Calculated properties

crystal  system  functional  remark  absolute vacuum-level difference between the two surfaces [eV]
unsupported (001) nanosheet comprising 6 cationic layers of t-Hf0.5Zr0.5O2 (P42/nmc)  3.6 x 3.6 x 5.2 Å reference cell for hkl, interleaved Hf and Zr planes, top and bottom surfaces each with 4 H2O adsorbed per 26 Å² cell  r²SCAN on r²SCAN+rVV10 geometries  not checked against measurements; the film left that phase as it relaxed, and what it became depends on the search; some molecules are loosely bound and turn easily; sensitive to the arrangement of H  0.00
free-standing (110) slab of monoclinic (P21/c) ZrO2 with 8 cation layers  HF adsorbed on both faces, 1 per 39 Å² on each  r²SCAN on r²SCAN+rVV10 geometries  not checked against measurements; sensitive to the arrangement of H  0.00
a free-standing (100) film of 6 cation layers cut from cubic (fluorite, Fm-3m) CeO2  with 1 NH3 taken up on each face per 29 Å² cell  PBEsol on r²SCAN+rVV10 geometries  not checked against measurements; sensitive to the arrangement of H  0.00
substrate-free HfO2 film with a thickness of 8 cation layers, cut parallel to the (110) plane of the polar Pca21 crystal  c as the polar axis, uptake of 1 HF per surface in a 36 Å² cell  LDA on r²SCAN+rVV10 geometries  not checked against measurements; sensitive to the arrangement of H  0.01
a free-standing (001) film of 6 cation layers cut from brookite (Pbca) TiO2  indexed on a 9.2 × 5.4 × 5.1 Å cell, with 1 NH3 taken up on each face per 50 Å² cell  r²SCAN on r²SCAN+rVV10 geometries  not checked against measurements; sensitive to the arrangement of H  0.00
a free-standing (110) film of 10 cation layers cut from rock salt (Fm-3m) MgO  2×2 cell, with 5 H2O taken up on each face per 50 Å² cell  PBEsol on r²SCAN+rVV10 geometries  not checked against measurements; some molecules are loosely bound and turn easily; sensitive to the arrangement of H  0.00
a free-standing (010) film of 10 cation layers cut from β (C2/m) Ga2O3  indexed on a 12.2 × 3.0 × 5.8 Å cell, with 2 NH3 taken up on each face per 69 Å² cell  PBEsol on r²SCAN+rVV10 geometries  not checked against measurements; sensitive to the arrangement of H  0.00